First-principles data

Q: What does r²SCAN+rVV10 give for Au2SnTe2S [Cmc21]?
A: The D_calc is 7.66 g cm⁻³, the energy relative to the most stable decomposition products is 188 meV atom⁻¹ and the cohesive energy E_c is 3.20 eV atom⁻¹.

Task: estimate the DFT-r2SCAN result for SrAu3Ga4(101) [P4/mmm].
Answer: surface energy per unit area 0.86 J m⁻²

Q: What does r²SCAN+rVV10 give for RbLuCdTe3 [Cmcm]?
A: The incompressibility is 23 GPa.

Q: What does r²SCAN+rVV10 give for the (001) surface of scheelite-type CaMoO4 [I41/a]?
A: The ionisation energy is 7.72 eV.

Q: What does HSE06+D3 give for Cu2ZnSiSe4 [Pmn21]?
A: The formation energy from the elements is -0.51 eV atom⁻¹.

Q: What does r²SCAN+U+rVV10 give for MnHfCl6 [P-31c]?
A: The theoretical E_g^dir is 3.69 eV.

Task: estimate the DFT-HSE06 result for AcSiSe3 [P21/c].
Answer: theoretical electronic band gap 3.22 eV

Task: estimate the DFT-PBEsol result for Sn3Te4 [R-3m].
Answer: D_calc 6.69 g cm⁻³, energy relative to the most stable decomposition products 16 meV atom⁻¹ and density of states at the Fermi energy 0.57 per eV per atom

Task: estimate the r²SCAN+rVV10 result for Sn6Se5 [C2/m].
Answer: volume per atom 26.7 Å³ per atom

Task: estimate the DFT-HSE06 result for bismuth tungsten oxide (Bi2WO6) [Pca21].
Answer: lattice contribution to the a-axis thermal conductivity at 300 K (HSE06 + BTE) 2.19 W/mK, lattice thermal conductivity κ_b at 300 K from HSE06 BTE calculations 1.16 W/mK, κ_L along c at 300 K (HSE06, phonon BTE) 2.44 W/mK, phonon mean free path at 50% cumulative lattice thermal conductivity at 300 K (BTE, HSE06) 2.6 nm, direction-averaged LTC in the isotopically pure limit at 300 K (phonon BTE at the HSE06 level) 1.93 W/mK and Γ_4ph/Γ_total of heat-carrying modes (300 K, BTE, HSE06) 11.5 %

Task: estimate the DFT-r2SCAN result for Zr2NiGa3 [R-3m].
Answer: shear modulus 86 GPa and elastic modulus (E) 214 GPa

Task: estimate the DFT-r2SCAN result for La2SnO [Cmcm] (temperature: 300).
Answer: four-phonon contribution to the total scattering rate of heat-carrying phonons at 300 K (BTE, r2SCAN) 10.7 % and phonon mean free path at 50% cumulative lattice thermal conductivity at 300 K (BTE, r2SCAN) 22.6 nm

Q: What does G₀W₀@r²SCAN (with r²SCAN's spin-orbit coupling added) give for Zn3WN4 [Pmn21]?
A: The theoretical minimum direct band gap (G0W0+SOC) is 4.02 eV and the theoretical minimum direct gap minus fundamental gap from G0W0 with spin-orbit coupling is 0.24 eV.

Task: estimate the Boltzmann equation in r²SCAN result for Rb2SeCl6 [Fm-3m].
Answer: mean fractional phonon linewidth ⟨Γ/ω⟩ at T = 300 K from r²SCAN 11.2 %

Task: estimate the HSE06 with spin-orbit coupling result for Sb3Te [Cmcm].
Answer: HSE06+SOC band gap 0.00 eV and HSE06 topologically non-trivial gap 0.00 eV

Q: What does Boltzmann equation in r²SCAN+rVV10, with Ca's mass set to 87.6 give for Ca2CdAs2 [Cmc21] (temperature: 300, mass of: Ca, mass: 87.6)?
A: The κ_l,avg (300 K, BTE, r2SCAN, mass of one element modified) is 1.77 W/mK, the largest principal value of the r2SCAN BTE lattice thermal conductivity tensor at 300 K with the mass of one element artificially altered is 2.27 W/mK, the κ_lat along the lowest-conductivity axis (T = 300 K, BTE, r²SCAN, mass of one atomic species changed) is 1.41 W/mK, the ratio of κ_ph along the most conductive direction to that along the least conductive at 300 K with one element assigned a different mass (Boltzmann transport, r²SCAN meta-GGA) is 1.62, the isotopically pure average lattice thermal conductivity at 300 K (r2SCAN, BTE, one element's mass changed) is 1.78 W/mK and the mean fractional linewidth ⟨Γ/ω⟩ at T = 300 K from the phonon BTE (r2SCAN, one element assigned a different mass) is 2.30 %.

Q: What does DFT-r2SCAN give for Ca11Au4In9 [Cmmm]?
A: The volume per atom is 26.2 Å³ per atom.

Task: estimate the r²SCAN, from the Fermi surface result for PdAuTe4 [P2/m].
Answer: mean intraband plasma frequency 4.28 eV

Task: estimate the r²SCAN+rVV10 result for Sn4S5(130) [I4/m].
Answer: work function 4.86 eV

Task: estimate the DFT-r2SCAN result for Ho2Ir2Zn [Immm].
Answer: volume per atom 19.6 Å³ per atom

Task: estimate the DFT-r2SCAN result for TaNb2B2(110) [P4/mbm].
Answer: surface energy per unit area 3.43 J m⁻²

Task: estimate the r²SCAN+rVV10 result for the (110) surface of Ag2TeSe2 [C2/m].
Answer: surface energy per unit area 0.42 J m⁻²

Q: What does Boltzmann equation in the hybrid HSE06 give for zinc telluride (ZnTe)?
A: The relative coherence contribution to the lattice thermal conductivity at 300 K (BTE, HSE06) is 0.68 %, the HSE06 Boltzmann-transport lattice thermal conductivity anisotropy (highest/lowest direction) at 300 K is 1.00, the lowest directional lattice thermal conductivity at 300 K from the Boltzmann transport equation with HSE06 is 17.35 W/mK, the mean phonon Γ/ω (HSE06, 300 K) is 1.0 % and the HSE06-BTE ⟨κ_l⟩ at 300 K is 17.35 W/mK.
Experiment gives it a thermal conductivity of 0.18 W/(cm K) (300 K, lattice part).

Q: What does anisotropic Eliashberg theory in r²SCAN give for Ti4GeN2 [Cmcm]?
A: The T_c (anisotropic Eliashberg, r2SCAN) is 0.1 K.

Q: What does DFT-HSE06 give for CuCdGaS3 [Cm]?
A: The theoretical E_g^dir is 1.41 eV, the theoretical band gap in the presence of spin-orbit coupling is 1.41 eV, the D_calc is 4.51 g cm⁻³ and the energy relative to the most stable decomposition products is 29 meV atom⁻¹.

Task: estimate the DFT-r2SCAN result for Mg2TiIn4 [Cmmm].
Answer: net magnetic moment μ 0.00 μB/atom

Q: What does DFT-r2SCAN give for FeIr5 [Cmmm]?
A: The formation energy from the elements is -0.06 eV atom⁻¹.

Q: What does DFT-r2SCAN give for AcNiZn2 [Cmcm]?
A: The incompressibility is 72 GPa.

Q: What does DFT-r2SCAN give for Hf6FeGa2 [P-62m]?
A: The theoretical electronic band gap is 0.00 eV.

Task: estimate the DFT-r2SCAN result for the (112) surface of Sc8RuAg2 [C2/m].
Answer: surface energy per unit area 1.23 J m⁻²

Task: estimate the r²SCAN+U+rVV10 result for Nd4Cu2O7(310) [C2/m].
Answer: surface energy per unit area 1.13 J m⁻²

Task: estimate the HSE06+D3 result for ordered CuGa0.5Al0.5Te2 [I-4].
Answer: volume per atom 26.3 Å³ per atom